{"compound": "hexagonal Ba₃Sn", "space_group": "P6₃/m, hexagonal", "method": "r²SCAN", "barium 5p occupation number per atom": 6.0, "Ba 5p-band center vs. EF (occupied states) [eV]": -14.82, "tin 5s occupation number per atom": 1.8, "Sn 5s-band center vs. EF (occupied states) [eV]": -6.97, "tin 5p occupation number per atom": 4.4, "Sn 5p-band center vs. EF (occupied states) [eV]": -1.65}